Calculated properties

Task: estimate the DFT (r2SCAN) result for Hf$_{11}$TiN$_{16}$ [Pm].
Answer: harmonic mean of the directional hole effective masses 0.653 m_e

Task: estimate the DFT (LDA) result for Bi1 Mg1 P1 Sr2 [#36].
Answer: harmonic mean of the directional hole effective masses 0.183 m_e

Task: estimate the AK13 result for RuSbS [P2$_{1}$].
Answer: harmonic mean of the directional hole effective masses 0.713 m_e

Q: What does hybrid DFT (HSE06) give for HgMg$_{2}$Se$_{2}$Te [P3m1]?
A: The harmonic mean of the directional hole effective masses is 0.264 m_e.

Task: estimate the DFT-PBEsol result for Ba$_{2}$PdPtS$_{12}$ [P$\bar{1}$].
Answer: harmonic mean of the directional hole effective masses 0.854 m_e and formation energy referenced to the P$\bar{1}$ phases of BaPtS$_{6}$ and BaPdS$_{6}$ 0.350 meV/atom

Task: estimate the DFT (r2SCAN) result for LaAgMoWO$_{8}$ [I$\bar{4}$] (remark: doubtful).
Answer: harmonic mean of the directional hole effective masses 5.928 m_e

Q: What does DFT (r2SCAN) give for barium gallate [Fd$\bar{3}$m]?
A: The harmonic mean of the directional hole effective masses is 1.867 m_e, the VRH shear modulus G is 19.37 GPa, the E$_{Hill}$ is 55.56 GPa, the c$_{11}$ is 145.7 GPa, the c$_{12}$ is 138.3 GPa and the c$_{44}$ is 48.29 GPa.

Q: What does rev-vdW-DF2 give for GeBiSbTe4 [C2/m]?
A: The harmonic mean of the directional hole effective masses is 0.062 m_e.

Task: estimate the mBJ result for In$_{4}$AsPSb$_{2}$ [I$\bar{4}$].
Answer: harmonic mean of the directional hole effective masses 0.108 m_e

Q: What does DFT (r2SCAN) give for Ba$_{3}$SiS$_{5}$ [P$\bar{4}$3m] (remark: doubtful)?
A: The harmonic mean of the directional hole effective masses is 1.046 m_e.

Task: estimate the DFT (LDA) result for a two-dimensional (2D) nanosheet of Bi$_{2}$SSeI$_{2}$ [Pm] (3-layer-thick film).
Answer: harmonic mean of the directional hole effective masses 1.035 m_e

Q: What does DFT (r2SCAN) give for BaMgSeSO8 [R3]?
A: The harmonic mean of the directional hole effective masses is 2.832 m_e, the VRH shear modulus G is 35.29 GPa, the E$_{Hill}$ is 87.35 GPa, the formation energy referenced to the R$\bar{3}$ phases of BaMgS$_{2}$O$_{8}$ and BaMgSe$_{2}$O$_{8}$ is 4.593 meV/atom, the Voigt-Reuss-Hill Poisson ratio ν$_{VRH}$ is 0.238 and the longitudinal acoustic velocity (polycrystalline average) is 4.941 km s⁻¹.

Task: estimate the hybrid DFT (HSE06) result for MgLi$_{2}$SiSe$_{3}$S [Cm] (remark: doubtful).
Answer: harmonic mean of the directional hole effective masses 1.009 m_e

Q: What does DFT-PBEsol give for KNaZnSe$_{2}$ [C2/c]?
A: The harmonic mean of the directional hole effective masses is 0.782 m_e.

Task: estimate the r2SCAN+rVV10 result for a two-dimensional (2D) nanosheet of BaBi$_{2}$O$_{4}$ [R$\bar{3}$m] (2-layer-thick film).
Answer: harmonic mean of the directional hole effective masses 0.802 m_e

Q: What does DFT-PBEsol give for Zr6N6TeS2 [P-31m] (remark: doubtful: the gap is so narrow that the bands may be inverted)?
A: The harmonic mean of the directional hole effective masses is 0.421 m_e.